DFT results

Cd4MnS4Se in I-4, NSP calculation
functional: PBEsol
V/N: 23 Å³ per atom